First-principles data

Q: What does r²SCAN+SOC give for Na₂CuInF₈ (P-1)?
A: The valence spin splitting is 0.00 meV, the valence spin splitting coefficient α is 0.00 eV Å, the conduction spin splitting is 0.00 meV and the conduction spin splitting coefficient α is 0.00 eV Å.

Task: estimate the r²SCAN result for Hf₂TaBi (P4/mmm).
Answer: electrons per atom (filled shells, Hf 5d) 3.1, band centre from the Fermi level (filled shells, Hf 5d) -2.02 eV, electrons per atom (filled shells, Ta 5d) 4.1, band centre from the Fermi level (filled shells, Ta 5d) -1.54 eV, electrons per atom (filled shells, Bi 6s) 1.6 and band centre from the Fermi level (filled shells, Bi 6s) -12.06 eV

Task: estimate the r²SCAN result for YNi2Ge (R-3m).
Answer: interband ε2 (0.5 eV) 52, interband ε2 (0.75 eV) 24, interband ε2 (1 eV) 12, interband ε2 (1.25 eV) 11, interband ε2 (1.5 eV) 15 and interband ε2 (2 eV) 13

Task: estimate the r²SCAN result for Mg3NiAu4 (P4/mmm).
Answer: formation energy -0.42 eV per atom

Task: estimate the r²SCAN result for Cr2MnAuN (Pmm2).
Answer: elastic constant (C44) 83.2 GPa, elastic constant (C55) 76.1 GPa and elastic constant (C66) 80.8 GPa

Q: What does r²SCAN give for Ca₄Ni₂Zn₃ (C2/m)?
A: The shear modulus is 21.4 GPa, the Young's modulus is 54.7 GPa, the Poisson ratio is 0.28, the density is 3.89 g/cm³, the hydrostatic bulk modulus is 40.0 GPa and the universal anisotropy index is 1.1.

Q: What does r²SCAN give for ZnAs₂O₄ (P4₂/mbc)?
A: The mean Bader basin volume (Zn) is 8.5 Å³, the mean Bader basin volume (As) is 19.1 Å³ and the mean Bader basin volume (O) is 13.3 Å³.

Q: What does r²SCAN give for Ti2TaZnC (P4/mmm) (remark: metallic, and in good metals electrons carry most of the heat)?
A: The bulk over shear modulus is 1.83, the longitudinal sound speed is 6.21 km/s, the transverse sound speed is 3.49 km/s, the mean sound speed is 3.88 km/s, the Debye temperature is 473 K and the minimum lattice thermal conductivity is 1.2 W/(m K).

Task: estimate the r²SCAN result for KCO₂N₃ (P2₁/c).
Answer: electron effective mass 6.40 electron masses

Q: What does r²SCAN give for BaRhIn (Pnma)?
A: The unscreened plasma energy of free electrons is 3.32 eV, the least unscreened plasma energy over polarisations is 3.04 eV, the lowest plasmon is 10.68 eV, the plasmonic quality −ε1/ε2 at 633 nm is 0.21, the sunlight absorbed by an opaque piece is 43 % and the daylight through a 10 nm film is 26 %.

Task: estimate the r²SCAN result for YPd₁₅In₄ (P4/mmm).
Answer: mean Bader basin volume (Y) 13.0 Å³, mean Bader basin volume (Pd) 16.9 Å³ and mean Bader basin volume (In) 14.7 Å³

Q: What does r²SCAN shifted to the HSE06 gap give for Li₂La₃CmSb₂O₁₂ (P1)?
A: The refractive index at long wavelengths is 1.97, the electronic permittivity is 3.87, the refractive index at 589 nm is 2.00, the birefringence at long wavelengths is 0.027, the birefringence at 589 nm is 0.028 and the Abbe number is 48.

Q: What does r²SCAN give for TaV₂Fe₃ (P4/mmm)?
A: The plasma frequency is 4.32 eV, the rms Fermi velocity is 3.68 ×10⁵ m/s, the resistivity times mean free path is 10.4 ×10⁻¹⁶ Ω m², the lowest plasma frequency is 3.06 eV, the highest plasma frequency is 4.83 eV and the resistivity times mean free path along best axis is 8.51 ×10⁻¹⁶ Ω m².

Task: estimate the r²SCAN result for Ba₂CuZn₆Al (R-3m).
Answer: interband ε2 (0.5 eV) 88, interband ε2 (0.75 eV) 57, interband ε2 (1 eV) 36, interband ε2 (1.25 eV) 30, interband ε2 (1.5 eV) 32 and interband ε2 (2 eV) 20

Task: estimate the r²SCAN result for SmAgAs₂ (Pnma).
Answer: states at the Fermi level 0.11 per eV per atom

Q: What does r²SCAN give for C14 VBe2 (P63/mmc)?
A: The shear modulus is 135 GPa, the Young's modulus is 314 GPa, the Poisson ratio is 0.16, the density is 3.94 g/cm³, the hydrostatic bulk modulus is 154 GPa and the universal anisotropy index is 0.02.
Experimentally, it has a density of 3.834 g/cm³ (X-ray density).